DFT (PBEsol) run on α-cristobalite SiO2(101) with 4.9 single silanols per nm², band of the symmetric N-H stretch of NH2 bonded to Mo (one mode per cell) at the reacting site after the step O-MoCl4* + NH3 → O-MoCl3(NH2)* + HCl (earlier: MoCl5 binds at O-H and loses Cl as HCl), 1.6 nm² cell (remark: such values missed their lab check in r2SCAN+rVV10; the product may have lower forms) finished: wave number (harmonic) = 3357 cm^-1
r2SCAN+rVV10 run on Si(100)-(2×1), with one NH2 and one H on each dimer, and every NH2 on the same side of the row, band of the antisymmetric N-H stretch of weakly hydrogen-bonded NH2 bonded to Si (one mode per cell) at the reacting site after the step N-H* + SiMe3(NMe2) → N-SiMe3* + HNMe2, 1.2 nm² cell (remark: the product may have lower forms) finished: wave number (harmonic) = 3576 cm^-1, vibrational wavenumber in the harmonic approximation with hydrogen exchanged for deuterium = 2634 cm^-1